With HSE06+D3, we obtain for the Gd-Ag compound GdAg2 (I4/mmm, No. 139) a formation energy per atom of -0.28 eV per atom.
With r2SCAN-L, we obtain for the cadmium phosphide CdP4 (P21/c, No. 14) a formation energy per atom of -0.13 eV per atom.